Within transition-state theory with Eckart tunneling on PBE0-D3(BJ)//ωB97X-D3(BJ), the homogeneous gas-phase protolytic reaction between MoCl₂I₃ and HI producing MoClI₄ and HCl (remark: the same calculation in ωB97M-V missed its lab check on rates) is found to have a log₁₀ of the second-order rate constant (cm³ molecule⁻¹ s⁻¹) in the infinite-pressure limit at 100 °C of -17.1, a log₁₀ of the second-order rate constant (cm³ molecule⁻¹ s⁻¹) in the infinite-pressure limit at 200 °C of -16.5, a log₁₀ of the second-order rate constant (cm³ molecule⁻¹ s⁻¹) in the infinite-pressure limit at 300 °C of -16.1 and a log₁₀ of the second-order rate constant (cm³ molecule⁻¹ s⁻¹) in the infinite-pressure limit at 400 °C of -15.8.
the gas-phase silylation Sc(Me-amd)3 + SiH4 → Sc(Me-amd)2(SiH3) + HMe-amd (HMe-amd: N,N'-dimethylacetamidine, Me-amd: N,N'-dimethylacetamidinate) was studied in transition-state theory with Eckart tunneling on ωB97M-V//ωB97X-D3(BJ) (remark: not checked against measurements), where its log₁₀ of the second-order rate constant (cm³ molecule⁻¹ s⁻¹) in the infinite-pressure limit at 100 °C equals -29.8, its log₁₀ of the second-order rate constant (cm³ molecule⁻¹ s⁻¹) in the infinite-pressure limit at 200 °C equals -25.2, its log₁₀ of the second-order rate constant (cm³ molecule⁻¹ s⁻¹) in the infinite-pressure limit at 300 °C equals -23.0 and its log₁₀ of the second-order rate constant (cm³ molecule⁻¹ s⁻¹) in the infinite-pressure limit at 400 °C equals -21.4.